First-principles data

## an N dangling bond (backed by two Ga and one Al) with O in place of the N near the interface of Si3N4 on the polar faces of Al0.25Ga0.75N, 1.1 Å into the Al0.25Ga0.75N from interface 2, the N face, (000-1), of Al0.25Ga0.75N against Si3N4
DFT-r2SCAN results
remark: one site in one model; shallow levels aren't counted
charge state with the lowest formation energy at every Fermi level in the Al0.25Ga0.75N gap: 0.00 e